Simulation summary

CoGa2Al6 (P-62m, #189) by DFT (PBEsol) (remark: without LO-TO splitting) -> top optical phonon 326 cm-1
ZnTe (C222) by EV93 -> calculated band gap 0.89 eV; vs experimental value: ZnTe (phase not stated): band gap = 2.26 eV (300 K, direct; zincblende and wurtzite not distinguished)
BiRu2AlO6 (R3, #146), In_Al center, on 1 of 4 sublattice sites by hybrid DFT (HSE06) -> density of states within about 0.4 eV of the Fermi level 0.142 states/eV per atom, spin polarisation near the Fermi level -53.62 %, net spin moment of the cell 8 μB, largest spin moment on one atom 1.237 μB
Al2Te3 (I41md, #109), Zn_Al center, on 1 of 12 sublattice sites by DFT (r2SCAN) -> calculated widest gap near the Fermi level 1.697 eV, calculated gap between filled and empty levels 0.000 eV; vs experimental value: undoped Al2Te3 (phase not stated): band gap = 2.5 eV
Mo10Si5P (C2), neutral Si-on-Mo antisite (6-fold site), 32-atom cell, from the pure elements by DFT (LDA) (remark: doubtful: it includes the strain energy of another functional's geometry) -> defect formation energy 0.66 eV
Ti2In2N (R-3m), neutral O interstitial, 35-atom cell by DFT (r2SCAN) -> largest shift of a host atom 0.714 Å
MnRu2As (P4/mmm, #123), neutral As_Mn center, vs. pure elements, 32 atoms/cell by DFT (PBEsol) -> defect formation energy 0.24 eV
(0 1 0)-oriented Au3Sb2 surface (Ibam, #72), 5.7-Å-thick slab by DFT (PBEsol) -> density of states within about 0.2 eV of the Fermi level 0.581 states/eV per atom
LuTi7Co8 (Fd-3m, #227), large pair separation by rVV10 (remark: doubtful) -> net spin moment of the cell 12.86 μB
HfZrS2Te2 (Cm) by r²SCAN+D3(BJ)-ATM+SOC -> energy of formation -1.45 eV/atom
La5Ga2Sn (I4/mcm) by HISS -> density of states within about 0.4 eV of the Fermi level 0.708 states/eV per atom
Ta6RhPt5 (Immm), neutral Pt-on-Ta antisite (next to 6 Pt, 2 Rh and 4 Ta), 36-atom cell, from the pure elements by DFT (PBEsol) -> defect formation energy 0.24 eV
Mo2GaC (R3m, #160) by DFT (PBEsol) -> volume 12.9 Å³/atom
BaFeO3 (Pm-3m), Eu substituting for Ba, 1 in 7 by DFT (PBEsol) -> density of states within about 0.4 eV of the Fermi level 0.463 states/eV per atom, spin polarisation near the Fermi level 23.84 %, net spin moment of the cell 30.41 μB, largest spin moment on one atom 6.333 μB
RhTe6I3 (R-3c, #167), Ni_Rh center, on 1 of 4 sublattice sites by r²SCAN+rVV10 -> substitution energy 1.51 eV
TaPd9InGa (I4/mmm, #139) by DFT (r2SCAN) -> volume 15.2 Å³/atom
Mg3Au12In (P4/mmm, #123) by r²SCAN+rVV10 -> density of states within about 0.4 eV of the Fermi level 0.305 states/eV per atom
Ba3SiO5 (I4/mcm), Cr substituting for Si, 1 in 4 by hybrid DFT (HSE06) -> calculated widest gap near the Fermi level 3.583 eV, calculated gap between filled and empty levels 3.583 eV, net spin moment of the cell 2 μB, largest spin moment on one atom 1.822 μB
MgZrPd2 (P4/mmm, #123) by DFT (r2SCAN) -> lattice constant a 3.265 Å, lattice constant c 6.562 Å
MoW2FeS4 (P-1, #2) by PBEsol+DMFT -> largest lasting moment of a d shell in the paramagnet 2.966 μB, largest instantaneous moment of a d shell 3.066 μB
CuTi2Te4 (I41/amd), Sn substituting for Ti, 1 in 8 by DFT (r2SCAN) -> density of states within about 0.4 eV of the Fermi level 0.481 states/eV per atom, spin polarisation near the Fermi level 45.75 %, net spin moment of the cell 2.513 μB, largest spin moment on one atom 0.738 μB
Ca4Bi4O8IBr3 (Cm) by DFT (r2SCAN) -> mean electron mass 0.65 m_e
Pt3NiAl4 (P4/mmm) by hybrid DFT (HSE06) -> density of states within about 0.4 eV of the Fermi level 0.306 states/eV per atom
(1 0 0)-oriented HgZn2S2Te surface (Imm2, #44), 6.0-Å-thick slab by DFT (PBEsol) -> surface energy 0.32 J/m2